| crystal | symmetry | functional | net moment [μB per atom] | experimental value |
|---|---|---|---|---|
| orthorhombic CoSe2 | Pnnm | r²SCAN | 0.33 | - |
| tetragonal Mn3Ge | I4/mmm | r²SCAN | 0.29 | saturation moment per atom = 0.23 μB (D0_22, 298 K, composition Mn3.4Ge) |
| tetragonal Mn₃Sr₄O₈Cl₂ | #139 | r²SCAN+U | 0.00 | - |
| tetragonal PuPaN₂Se | #107 | r²SCAN | 1.00 | - |